Simulation summary

* gaseous C(OH)2, name: dihydroxocarbon: G0W0@ωB97X-D3(BJ)//ωB97X-D3(BJ) BE of occupied level 1 (levels counted from the highest, degeneracies grouped) 9.9 eV, BE of occupied level 2 (levels counted from the highest, degeneracies grouped) 13.1 eV, BE of occupied level 3 (levels counted from the highest, degeneracies grouped) 15.8 eV, BE of occupied level 4 (levels counted from the highest, degeneracies grouped) 15.8 eV, BE of occupied level 5 (levels counted from the highest, degeneracies grouped) 17.4 eV, BE of occupied level 6 (levels counted from the highest, degeneracies grouped) 18.1 eV
* gaseous WCl5, name: tungsten pentachloride: G0W0@ωB97X-D3(BJ)//ωB97X-D3(BJ) (remark: not checked against measurements) BE of occupied level 1 (levels counted from the highest, degeneracies grouped) 8.8 eV, BE of occupied level 2 (levels counted from the highest, degeneracies grouped) 11.2 eV, BE of occupied level 3 (levels counted from the highest, degeneracies grouped) 11.4 eV, BE of occupied level 4 (levels counted from the highest, degeneracies grouped) 11.6 eV, BE of occupied level 5 (levels counted from the highest, degeneracies grouped) 11.8 eV, BE of occupied level 6 (levels counted from the highest, degeneracies grouped) 12.5 eV
* gaseous Hf(OEt)2, name: diethoxohafnium: G0W0@ωB97X-D3(BJ)//ωB97X-D3(BJ) (remark: not checked against measurements) BE of occupied level 1 (levels counted from the highest, degeneracies grouped) 6.4 eV, BE of occupied level 2 (levels counted from the highest, degeneracies grouped) 10.7 eV, BE of occupied level 3 (levels counted from the highest, degeneracies grouped) 11.1 eV, BE of occupied level 4 (levels counted from the highest, degeneracies grouped) 11.1 eV, BE of occupied level 5 (levels counted from the highest, degeneracies grouped) 13.5 eV, BE of occupied level 6 (levels counted from the highest, degeneracies grouped) 13.8 eV
* gaseous NbCl4(NHtBu), name: (tert-butylamido)tetrachloroniobium: G0W0@ωB97X-D3(BJ)//ωB97X-D3(BJ) (remark: not checked against measurements) BE of occupied level 1 (levels counted from the highest, degeneracies grouped) 10.2 eV, BE of occupied level 2 (levels counted from the highest, degeneracies grouped) 10.5 eV, BE of occupied level 3 (levels counted from the highest, degeneracies grouped) 11.1 eV, BE of occupied level 4 (levels counted from the highest, degeneracies grouped) 11.8 eV, BE of occupied level 5 (levels counted from the highest, degeneracies grouped) 12.1 eV, BE of occupied level 6 (levels counted from the highest, degeneracies grouped) 12.6 eV
* gaseous SiF2, name: silicon difluoride: G0W0@ωB97X-D3(BJ)//ωB97X-D3(BJ) BE of occupied level 1 (levels counted from the highest, degeneracies grouped) 11.2 eV, BE of occupied level 2 (levels counted from the highest, degeneracies grouped) 15.5 eV, BE of occupied level 3 (levels counted from the highest, degeneracies grouped) 15.9 eV, BE of occupied level 4 (levels counted from the highest, degeneracies grouped) 16.8 eV, BE of occupied level 5 (levels counted from the highest, degeneracies grouped) 17.7 eV, BE of occupied level 6 (levels counted from the highest, degeneracies grouped) 19.6 eV
* gaseous NiCl2(tmeda), name: dichloro(tetramethylethylenediamine)nickel: G0W0@ωB97X-D3(BJ)//ωB97X-D3(BJ) (remark: not checked against measurements) BE of occupied level 1 (levels counted from the highest, degeneracies grouped) 9.2 eV, BE of occupied level 2 (levels counted from the highest, degeneracies grouped) 9.3 eV, BE of occupied level 3 (levels counted from the highest, degeneracies grouped) 9.6 eV, BE of occupied level 4 (levels counted from the highest, degeneracies grouped) 9.7 eV, BE of occupied level 5 (levels counted from the highest, degeneracies grouped) 10.1 eV, BE of occupied level 6 (levels counted from the highest, degeneracies grouped) 10.1 eV
* gaseous ZrCl2I, name: dichloroiodozirconium: G0W0@ωB97X-D3(BJ)//ωB97X-D3(BJ) (remark: not checked against measurements) BE of occupied level 1 (levels counted from the highest, degeneracies grouped) 8.1 eV, BE of occupied level 2 (levels counted from the highest, degeneracies grouped) 10.4 eV, BE of occupied level 3 (levels counted from the highest, degeneracies grouped) 11.3 eV, BE of occupied level 4 (levels counted from the highest, degeneracies grouped) 12.3 eV, BE of occupied level 5 (levels counted from the highest, degeneracies grouped) 12.6 eV, BE of occupied level 6 (levels counted from the highest, degeneracies grouped) 13.1 eV
* gaseous Sn(O)Me2, name: dimethyloxotin: G0W0@ωB97X-D3(BJ)//ωB97X-D3(BJ) BE of occupied level 1 (levels counted from the highest, degeneracies grouped) 8.9 eV
* gaseous Mo(NtBu)2(NH2)2, name: diamidobis(tert-butylimido)molybdenum: G0W0@ωB97X-D3(BJ)//ωB97X-D3(BJ) (remark: not checked against measurements) BE of occupied level 1 (levels counted from the highest, degeneracies grouped) 8.1 eV, BE of occupied level 2 (levels counted from the highest, degeneracies grouped) 8.7 eV, BE of occupied level 3 (levels counted from the highest, degeneracies grouped) 9.1 eV, BE of occupied level 4 (levels counted from the highest, degeneracies grouped) 9.9 eV, BE of occupied level 5 (levels counted from the highest, degeneracies grouped) 10.7 eV, BE of occupied level 6 (levels counted from the highest, degeneracies grouped) 11.8 eV
* gaseous SiOCl2, name: dichlorooxosilicon: G0W0@ωB97X-D3(BJ)//ωB97X-D3(BJ) BE of occupied level 1 (levels counted from the highest, degeneracies grouped) 11.5 eV, BE of occupied level 2 (levels counted from the highest, degeneracies grouped) 11.9 eV, BE of occupied level 3 (levels counted from the highest, degeneracies grouped) 13.1 eV, BE of occupied level 4 (levels counted from the highest, degeneracies grouped) 13.1 eV, BE of occupied level 5 (levels counted from the highest, degeneracies grouped) 13.5 eV, BE of occupied level 6 (levels counted from the highest, degeneracies grouped) 14.4 eV
* gaseous AuF3, name: gold trifluoride: G0W0@ωB97X-D3(BJ)//ωB97X-D3(BJ) (remark: not checked against measurements) BE of occupied level 1 (levels counted from the highest, degeneracies grouped) 13.0 eV, BE of occupied level 2 (levels counted from the highest, degeneracies grouped) 14.1 eV, BE of occupied level 3 (levels counted from the highest, degeneracies grouped) 14.2 eV, BE of occupied level 4 (levels counted from the highest, degeneracies grouped) 14.7 eV, BE of occupied level 5 (levels counted from the highest, degeneracies grouped) 14.9 eV, BE of occupied level 6 (levels counted from the highest, degeneracies grouped) 15.3 eV
* gaseous SiH2Cl, name: chlorosilyl radical: G0W0@ωB97X-D3(BJ)//ωB97X-D3(BJ) (remark: not checked against measurements) BE of occupied level 1 (levels counted from the highest, degeneracies grouped) 9.1 eV, BE of occupied level 2 (levels counted from the highest, degeneracies grouped) 11.9 eV, BE of occupied level 3 (levels counted from the highest, degeneracies grouped) 12.4 eV, BE of occupied level 4 (levels counted from the highest, degeneracies grouped) 12.9 eV, BE of occupied level 5 (levels counted from the highest, degeneracies grouped) 13.8 eV, BE of occupied level 6 (levels counted from the highest, degeneracies grouped) 13.9 eV
* gaseous Cu(PH3), name: (phosphine)copper: G0W0@ωB97X-D3(BJ)//ωB97X-D3(BJ) (remark: not checked against measurements) BE of occupied level 1 (levels counted from the highest, degeneracies grouped) 5.7 eV, BE of occupied level 2 (levels counted from the highest, degeneracies grouped) 8.7 eV, BE of occupied level 3 (levels counted from the highest, degeneracies grouped) 9.0 eV, BE of occupied level 4 (levels counted from the highest, degeneracies grouped) 9.2 eV, BE of occupied level 5 (levels counted from the highest, degeneracies grouped) 9.4 eV, BE of occupied level 6 (levels counted from the highest, degeneracies grouped) 12.4 eV
* gaseous PCl5, name: phosphorus pentachloride: G0W0@ωB97X-D3(BJ)//ωB97X-D3(BJ) BE of occupied level 1 (levels counted from the highest, degeneracies grouped) 11.1 eV, BE of occupied level 2 (levels counted from the highest, degeneracies grouped) 11.8 eV, BE of occupied level 3 (levels counted from the highest, degeneracies grouped) 12.1 eV, BE of occupied level 4 (levels counted from the highest, degeneracies grouped) 12.4 eV, BE of occupied level 5 (levels counted from the highest, degeneracies grouped) 12.6 eV, BE of occupied level 6 (levels counted from the highest, degeneracies grouped) 13.5 eV
* gaseous Si(SiH3)Cl, name: chloro(silyl)silicon: G0W0@ωB97X-D3(BJ)//ωB97X-D3(BJ) BE of occupied level 1 (levels counted from the highest, degeneracies grouped) 8.7 eV, BE of occupied level 2 (levels counted from the highest, degeneracies grouped) 11.9 eV, BE of occupied level 3 (levels counted from the highest, degeneracies grouped) 12.3 eV, BE of occupied level 4 (levels counted from the highest, degeneracies grouped) 12.5 eV, BE of occupied level 5 (levels counted from the highest, degeneracies grouped) 12.9 eV, BE of occupied level 6 (levels counted from the highest, degeneracies grouped) 16.1 eV
* gaseous Si(vinyl)F, name: fluoro(vinyl)silicon: G0W0@ωB97X-D3(BJ)//ωB97X-D3(BJ) BE of occupied level 1 (levels counted from the highest, degeneracies grouped) 9.3 eV, BE of occupied level 2 (levels counted from the highest, degeneracies grouped) 11.1 eV, BE of occupied level 3 (levels counted from the highest, degeneracies grouped) 13.1 eV, BE of occupied level 4 (levels counted from the highest, degeneracies grouped) 14.5 eV, BE of occupied level 5 (levels counted from the highest, degeneracies grouped) 15.5 eV, BE of occupied level 6 (levels counted from the highest, degeneracies grouped) 15.7 eV
* gaseous ZrCl3(dmp), name: trichloro(3-dimethylaminopropyl)zirconium: G0W0@ωB97X-D3(BJ)//ωB97X-D3(BJ) (remark: not checked against measurements) BE of occupied level 1 (levels counted from the highest, degeneracies grouped) 9.4 eV, BE of occupied level 2 (levels counted from the highest, degeneracies grouped) 10.8 eV, BE of occupied level 3 (levels counted from the highest, degeneracies grouped) 11.2 eV, BE of occupied level 4 (levels counted from the highest, degeneracies grouped) 11.4 eV, BE of occupied level 5 (levels counted from the highest, degeneracies grouped) 11.8 eV, BE of occupied level 6 (levels counted from the highest, degeneracies grouped) 12.0 eV
* gaseous i-C3F7OCH3, name: heptafluoroisopropyl methyl ether: G0W0@ωB97X-D3(BJ)//ωB97X-D3(BJ) BE of occupied level 1 (levels counted from the highest, degeneracies grouped) 12.2 eV, BE of occupied level 2 (levels counted from the highest, degeneracies grouped) 13.2 eV, BE of occupied level 3 (levels counted from the highest, degeneracies grouped) 14.2 eV, BE of occupied level 4 (levels counted from the highest, degeneracies grouped) 15.3 eV, BE of occupied level 5 (levels counted from the highest, degeneracies grouped) 15.8 eV, BE of occupied level 6 (levels counted from the highest, degeneracies grouped) 16.0 eV
* gaseous CHF2CHF, name: 1,2,2-trifluoroethyl radical: G0W0@ωB97X-D3(BJ)//ωB97X-D3(BJ) (remark: not checked against measurements) BE of occupied level 1 (levels counted from the highest, degeneracies grouped) 10.0 eV, BE of occupied level 2 (levels counted from the highest, degeneracies grouped) 13.5 eV, BE of occupied level 3 (levels counted from the highest, degeneracies grouped) 15.2 eV, BE of occupied level 4 (levels counted from the highest, degeneracies grouped) 15.3 eV, BE of occupied level 5 (levels counted from the highest, degeneracies grouped) 16.0 eV, BE of occupied level 6 (levels counted from the highest, degeneracies grouped) 16.4 eV
* gaseous YCl2(NHtBu), name: (tert-butylamido)dichloroyttrium: G0W0@ωB97X-D3(BJ)//ωB97X-D3(BJ) (remark: not checked against measurements) BE of occupied level 1 (levels counted from the highest, degeneracies grouped) 9.1 eV, BE of occupied level 2 (levels counted from the highest, degeneracies grouped) 11.1 eV, BE of occupied level 3 (levels counted from the highest, degeneracies grouped) 11.2 eV, BE of occupied level 4 (levels counted from the highest, degeneracies grouped) 11.5 eV, BE of occupied level 5 (levels counted from the highest, degeneracies grouped) 11.5 eV, BE of occupied level 6 (levels counted from the highest, degeneracies grouped) 11.7 eV
* gaseous WCl5(OMe2), name: pentachloro(dimethyl ether)tungsten: G0W0@ωB97X-D3(BJ)//ωB97X-D3(BJ) (remark: not checked against measurements) BE of occupied level 1 (levels counted from the highest, degeneracies grouped) 8.3 eV, BE of occupied level 2 (levels counted from the highest, degeneracies grouped) 10.6 eV, BE of occupied level 3 (levels counted from the highest, degeneracies grouped) 11.1 eV, BE of occupied level 4 (levels counted from the highest, degeneracies grouped) 11.3 eV, BE of occupied level 5 (levels counted from the highest, degeneracies grouped) 11.9 eV, BE of occupied level 6 (levels counted from the highest, degeneracies grouped) 11.9 eV
* gaseous SiH(CF3), name: hydrido(trifluoromethyl)silicon: G0W0@ωB97X-D3(BJ)//ωB97X-D3(BJ) BE of occupied level 1 (levels counted from the highest, degeneracies grouped) 10.2 eV, BE of occupied level 2 (levels counted from the highest, degeneracies grouped) 12.4 eV, BE of occupied level 3 (levels counted from the highest, degeneracies grouped) 15.1 eV, BE of occupied level 4 (levels counted from the highest, degeneracies grouped) 15.7 eV, BE of occupied level 5 (levels counted from the highest, degeneracies grouped) 16.5 eV, BE of occupied level 6 (levels counted from the highest, degeneracies grouped) 16.7 eV
* gaseous PtCl3, name: platinum trichloride: G0W0@ωB97X-D3(BJ)//ωB97X-D3(BJ) (remark: not checked against measurements) BE of occupied level 1 (levels counted from the highest, degeneracies grouped) 10.4 eV, BE of occupied level 2 (levels counted from the highest, degeneracies grouped) 10.6 eV, BE of occupied level 3 (levels counted from the highest, degeneracies grouped) 10.8 eV, BE of occupied level 4 (levels counted from the highest, degeneracies grouped) 11.0 eV, BE of occupied level 5 (levels counted from the highest, degeneracies grouped) 11.5 eV, BE of occupied level 6 (levels counted from the highest, degeneracies grouped) 11.6 eV
* gaseous Ta(OMe)5, name: pentamethoxotantalum: G0W0@ωB97X-D3(BJ)//ωB97X-D3(BJ) (remark: not checked against measurements) BE of occupied level 1 (levels counted from the highest, degeneracies grouped) 10.1 eV, BE of occupied level 2 (levels counted from the highest, degeneracies grouped) 10.4 eV, BE of occupied level 3 (levels counted from the highest, degeneracies grouped) 10.6 eV, BE of occupied level 4 (levels counted from the highest, degeneracies grouped) 11.0 eV, BE of occupied level 5 (levels counted from the highest, degeneracies grouped) 11.5 eV, BE of occupied level 6 (levels counted from the highest, degeneracies grouped) 11.7 eV
* gaseous CuMe2, name: dimethylcopper: G0W0@ωB97X-D3(BJ)//ωB97X-D3(BJ) (remark: not checked against measurements) BE of occupied level 1 (levels counted from the highest, degeneracies grouped) 8.5 eV, BE of occupied level 2 (levels counted from the highest, degeneracies grouped) 9.2 eV, BE of occupied level 3 (levels counted from the highest, degeneracies grouped) 9.9 eV, BE of occupied level 4 (levels counted from the highest, degeneracies grouped) 10.1 eV, BE of occupied level 5 (levels counted from the highest, degeneracies grouped) 10.6 eV, BE of occupied level 6 (levels counted from the highest, degeneracies grouped) 10.9 eV
* gaseous SeCl(OEt), name: chloro(ethoxo)selenium: G0W0@ωB97X-D3(BJ)//ωB97X-D3(BJ) BE of occupied level 1 (levels counted from the highest, degeneracies grouped) 9.0 eV, BE of occupied level 2 (levels counted from the highest, degeneracies grouped) 11.2 eV, BE of occupied level 3 (levels counted from the highest, degeneracies grouped) 11.7 eV, BE of occupied level 4 (levels counted from the highest, degeneracies grouped) 12.4 eV, BE of occupied level 5 (levels counted from the highest, degeneracies grouped) 12.7 eV, BE of occupied level 6 (levels counted from the highest, degeneracies grouped) 13.3 eV
* gaseous Nb(vinyl)F4, name: tetrafluoro(vinyl)niobium: G0W0@ωB97X-D3(BJ)//ωB97X-D3(BJ) (remark: not checked against measurements) BE of occupied level 1 (levels counted from the highest, degeneracies grouped) 11.3 eV, BE of occupied level 2 (levels counted from the highest, degeneracies grouped) 11.6 eV, BE of occupied level 3 (levels counted from the highest, degeneracies grouped) 14.4 eV, BE of occupied level 4 (levels counted from the highest, degeneracies grouped) 14.8 eV, BE of occupied level 5 (levels counted from the highest, degeneracies grouped) 15.0 eV, BE of occupied level 6 (levels counted from the highest, degeneracies grouped) 15.5 eV
* gaseous ZrCp2Me, name: bis(cyclopentadienyl)(methyl)zirconium: G0W0@ωB97X-D3(BJ)//ωB97X-D3(BJ) (remark: not checked against measurements) BE of occupied level 1 (levels counted from the highest, degeneracies grouped) 5.7 eV, BE of occupied level 2 (levels counted from the highest, degeneracies grouped) 8.4 eV, BE of occupied level 3 (levels counted from the highest, degeneracies grouped) 8.8 eV, BE of occupied level 4 (levels counted from the highest, degeneracies grouped) 8.9 eV, BE of occupied level 5 (levels counted from the highest, degeneracies grouped) 9.3 eV, BE of occupied level 6 (levels counted from the highest, degeneracies grouped) 12.6 eV
* gaseous SiMeCl3, name: trichloro(methyl)silane: G0W0@ωB97X-D3(BJ)//ωB97X-D3(BJ) BE of occupied level 1 (levels counted from the highest, degeneracies grouped) 11.9 eV, BE of occupied level 2 (levels counted from the highest, degeneracies grouped) 12.2 eV, BE of occupied level 3 (levels counted from the highest, degeneracies grouped) 12.9 eV, BE of occupied level 4 (levels counted from the highest, degeneracies grouped) 14.2 eV, BE of occupied level 5 (levels counted from the highest, degeneracies grouped) 14.3 eV, BE of occupied level 6 (levels counted from the highest, degeneracies grouped) 15.5 eV
* gaseous TeH(OEt), name: ethoxohydridotellurium: G0W0@ωB97X-D3(BJ)//ωB97X-D3(BJ) BE of occupied level 1 (levels counted from the highest, degeneracies grouped) 8.4 eV
* gaseous InH3(NCMe), name: (acetonitrile)trihydridoindium: G0W0@ωB97X-D3(BJ)//ωB97X-D3(BJ) BE of occupied level 1 (levels counted from the highest, degeneracies grouped) 9.6 eV
* gaseous OsCl, name: osmium monochloride: G0W0@ωB97X-D3(BJ)//ωB97X-D3(BJ) (remark: not checked against measurements) BE of occupied level 1 (levels counted from the highest, degeneracies grouped) 7.8 eV, BE of occupied level 2 (levels counted from the highest, degeneracies grouped) 7.9 eV, BE of occupied level 3 (levels counted from the highest, degeneracies grouped) 9.2 eV, BE of occupied level 4 (levels counted from the highest, degeneracies grouped) 9.3 eV, BE of occupied level 5 (levels counted from the highest, degeneracies grouped) 9.6 eV, BE of occupied level 6 (levels counted from the highest, degeneracies grouped) 9.9 eV